{"compound": "Sn3Ge2Si", "space_group": "I-4m2", "system": "(1 0 0) slab, 8.6 Å film with H-terminated surfaces", "method": "DFT-PBEsol", "ionization energy [eV]": 4.50}
{"compound": "Fe2RhAu", "system": "slab model of the (100) surface, ~8 Å slab cut parallel to the {110} planes of the tetragonal parent structure", "method": "DFT-PBEsol", "magnetization M [μ_B/atom]": 1.70}